{"formula": "germanium(IV) selenide", "sg": "Pa-3", "measured": "GeSe2 (phase not stated): formation enthalpy -93.2 kJ/mol (298.15 K)", "xc": "r²SCAN", "formation energy [eV per atom]": 0.10}
{"formula": "La2InTe", "sg": "Fm-3m", "xc": "r²SCAN", "density [g/cm³]": 6.87, "energy above competing phases [meV/atom]": 350, "cohesive energy [eV/atom]": 4.04, "states at Fermi level [per eV per atom]": 1.18}